Simulation summary

Formula; Symmetry; Case; Functional; Result
InGaZnO4; P2/m; platinum-for-gallium substitution (Pt_Ga), Ga and Zn ordered in rows, charge 0, spin 1/2, about Cs symmetry, nucleus: Zn with 4 O at 1.98 to 2.01 Å, 3.11 Å from the atom with the most spin, mean of 2 alike; HSE06; "⁶⁷Zn electric quadrupole coupling e²qQ/h 6.23 MHz; asymmetry parameter η 0.70; spin-up minus spin-down electron count in the atom's Voronoi cell 0.012 electrons; spin-up minus spin-down s occupation in the atom's PAW sphere -0.001 electrons; atomic p spin population ρp (PAW sphere) -0.001 electrons; Nd↑ − Nd↓ in the atom's PAW sphere 0.006 electrons"
wurtzite ZnO; P63mc; Ga on Zn's site next to a vacancy of Zn, charge 0, spin 1/2, about C1 symmetry, nucleus: Zn with 4 O at 1.93 to 2.00 Å, 2.0 Å from the atom with the most spin; r2SCAN on HSE06 geometries; "⁶⁷Zn electric quadrupole coupling e²qQ/h 13.5 MHz; spin-up minus spin-down electron count in the atom's Voronoi cell 0.010 electrons"